Computed values

With r²SCAN on HSE06 geometries, we obtain for a nearest-neighbor C_O–V_O pair in polar orthorhombic HfO₂ in No. 29 (charge +3, spin 1/2, on the O site with 3 Hf at a mean 2.10 Å and the O site with 4 Hf at a mean 2.18 Å, about C1 symmetry, nucleus: Hf with 6 O at 2.03 to 2.22 Å and 1 C at 2.32 Å, 2.32 Å from the atom with the most spin) (remark: the electron may be partly the host's own) a N↑ − N↓ in the atom's Voronoi cell of 0.016 electrons.